DFT results

* TaW3Se5Te3 in P3m1, trigonal, phosphorus-on-selenium substitution (P_Se) (site 1 of 5), on 1 of 15 sublattice sites: hybrid DFT (HSE06) density of electronic states g(E) within roughly 0.4 eV on either side of the Fermi level 0.247 states/eV per atom
* Hf2FeIr2CuGa2 in P-4m2, tetragonal: r2SCAN+rVV10 density of electronic states g(E) within roughly 0.4 eV on either side of the Fermi level 0.521 states/eV per atom, spin polarization near the Fermi level 2.71 %, largest local magnetic moment (spin contribution) 1.629 μ_B
* NaCl-type CdSe, zinc-on-cadmium substitution (Zn_Cd), on 1 of 16 sublattice sites: DFT (PBEsol) density of electronic states g(E) within roughly 0.4 eV on either side of the Fermi level 0.318 states/eV per atom
* HfTaPd6 in P63/mmc, hexagonal, neutral palladium-on-tantalum antisite defect (Pd_Ta), supercell of 48 atoms: MS-B86bl density of electronic states g(E) within roughly 0.4 eV on either side of the Fermi level 0.277 states/eV per atom
* Ti2VFe in P4/mmm, tetragonal: HISS density of electronic states g(E) within roughly 0.4 eV on either side of the Fermi level 0.514 states/eV per atom
* Ag4CuPd5 in Amm2, orthorhombic: DFT (r2SCAN) density of electronic states g(E) within roughly 0.4 eV on either side of the Fermi level 0.575 states/eV per atom, formation energy referenced to the I4/mmm phases of Ag2Cu3 and Ag2Pd3 -30.82 meV/atom
* Ti2TaCo3 in Imma, orthorhombic: hybrid DFT (HSE06) density of electronic states g(E) within roughly 0.4 eV on either side of the Fermi level 0.372 states/eV per atom
* RuRhAl12 in Amm2, orthorhombic: mBEEF density of electronic states g(E) within roughly 0.4 eV on either side of the Fermi level 0.317 states/eV per atom
* Ga3AlN3As in Pm, monoclinic: r2SCAN+D4 density of electronic states g(E) within roughly 0.4 eV on either side of the Fermi level 0.039 states/eV per atom
* Zr5P2S4 in R-3m, rhombohedral: HSE06+D3(BJ) density of electronic states g(E) within roughly 0.4 eV on either side of the Fermi level 0.276 states/eV per atom
* Ge8SiC in Imm2, As substituting for Si, 1 in 5: r2SCAN+rVV10 density of electronic states g(E) within roughly 0.4 eV on either side of the Fermi level 0.107 states/eV per atom
* Hf4Ir4Co2Ni2Al3Ga in Fmm2, orthorhombic: DFT (PBEsol) density of electronic states g(E) within roughly 0.4 eV on either side of the Fermi level 0.528 states/eV per atom, spin polarization near the Fermi level 8.70 %, largest local magnetic moment (spin contribution) 1.008 μ_B, formation energy referenced to the P-4m2 phases of Hf2Ir2CoNiAl2 and Hf2Ir2CoNiGa2 -1.450 meV/atom
* W8NiIr11Co12 in Cmm2, orthorhombic: r2SCAN+rVV10 density of electronic states g(E) within roughly 0.4 eV on either side of the Fermi level 0.543 states/eV per atom, spin polarization near the Fermi level 8.44 %, largest local magnetic moment (spin contribution) 1.481 μ_B
* TaVN in P3m1, trigonal, bismuth-on-tantalum substitution (Bi_Ta), on 1 of 9 sublattice sites: rev-vdW-DF2 density of electronic states g(E) within roughly 0.4 eV on either side of the Fermi level 0.638 states/eV per atom
* Sr5CaZn6 in C2/m, Hf substituting for Sr (site 3 of 3), 1 in 15: r2SCAN+SOC density of electronic states g(E) within roughly 0.4 eV on either side of the Fermi level 0.693 states/eV per atom
* Ta5W3 in P4/mmm, tetragonal, neutral tungsten-on-tantalum antisite defect (W_Ta) (site 1 of 3), supercell of 32 atoms: DFT (r2SCAN) density of electronic states g(E) within roughly 0.4 eV on either side of the Fermi level 0.837 states/eV per atom
* Ti4SnSiN2 in P-6m2, hexagonal: hybrid DFT (HSE06) density of electronic states g(E) within roughly 0.4 eV on either side of the Fermi level 0.448 states/eV per atom
* MgYAuCu in F-43m, cubic, silver-on-gold substitution (Ag_Au), on 1 of 8 sublattice sites: hybrid DFT (HSE06) density of electronic states g(E) within roughly 0.4 eV on either side of the Fermi level 0.540 states/eV per atom
* TiIrGe in P-6m2, hexagonal: hybrid DFT (HSE06) density of electronic states g(E) within roughly 0.4 eV on either side of the Fermi level 0.515 states/eV per atom, G_VRH 88.64 GPa, E_VRH 234.4 GPa, C11 408.1 GPa, C12 241.9 GPa, C13 82.93 GPa
* Au3Ag5In4 in P3m1, trigonal, neutral indium vacancy (V_In) (site 3 of 4), supercell of 48 atoms: DFT (PBEsol) density of electronic states g(E) within roughly 0.4 eV on either side of the Fermi level 0.292 states/eV per atom
* Au3Ga2Al in Pmmn, orthorhombic: r2SCAN+SOC density of electronic states g(E) within roughly 0.4 eV on either side of the Fermi level 0.270 states/eV per atom
* ZnIn5Te8 in C2, monoclinic, neutral fluorine in an interstitial position (F_i), supercell of 28 atoms: DFT (r2SCAN) density of electronic states g(E) within roughly 0.4 eV on either side of the Fermi level 0.288 states/eV per atom
* Sr3HfV2O9 in P-3m1, trigonal, iron-on-vanadium substitution (Fe_V), on 1 of 4 sublattice sites: BLYP density of electronic states g(E) within roughly 0.4 eV on either side of the Fermi level 0.200 states/eV per atom, spin polarization near the Fermi level 5.18 %, total spin moment ms of the cell 6.199 μ_B, largest local magnetic moment (spin contribution) 3.861 μ_B
* Co3NiMn4 in Im-3m, cubic: revTPSS density of electronic states g(E) within roughly 0.4 eV on either side of the Fermi level 0.702 states/eV per atom, spin polarization near the Fermi level 67.76 %, largest local magnetic moment (spin contribution) 3.144 μ_B
* Pt5Ag7 in Pm, monoclinic, neutral platinum-on-silver antisite defect (Pt_Ag) (site 3 of 7), supercell of 36 atoms: DFT (PBEsol) density of electronic states g(E) within roughly 0.4 eV on either side of the Fermi level 0.544 states/eV per atom
* Ru2Al3 in I4/mmm, tetragonal, cobalt-on-ruthenium substitution (Co_Ru), on 1 of 10 sublattice sites: mBEEF density of electronic states g(E) within roughly 0.4 eV on either side of the Fermi level 0.249 states/eV per atom
* BaNi2Al9 in P6/mmm: DFT (r2SCAN) density of electronic states g(E) within roughly 0.4 eV on either side of the Fermi level 0.324 states/eV per atom
* Hf3ZrTaS6Se4 in Cm: r2SCAN+D3(BJ) density of electronic states g(E) within roughly 0.4 eV on either side of the Fermi level 0.253 states/eV per atom, formation energy referenced to the Cm phases of Hf3Zr2S6Se4 and Hf3Ta2S6Se4 6.807 meV/atom
* Sr2Cu4SnGe3 in P-4m2, tetragonal: r2SCAN+D3(BJ)-ATM density of electronic states g(E) within roughly 0.4 eV on either side of the Fermi level 0.394 states/eV per atom
* Ru8GeSi7 in P4/mmm, neutral Si vacancy (site 5 of 5), 32-atom cell: AM05 density of electronic states g(E) within roughly 0.4 eV on either side of the Fermi level 0.304 states/eV per atom
* ThSiSe in I4/mmm, Ni substituting for Si, 1 in 10: GAM (remark: doubtful) density of electronic states g(E) within roughly 0.4 eV on either side of the Fermi level 0.326 states/eV per atom
* HfTa5Mo6 in Immm, orthorhombic: DFT (PBEsol) density of electronic states g(E) within roughly 0.4 eV on either side of the Fermi level 0.887 states/eV per atom